Calculated properties

Q: What does PET-OMat-S (machine-learned potential) give for GaIn₂NSb₂ (P3m1)?
A: The volume is 26.9 Å³/atom.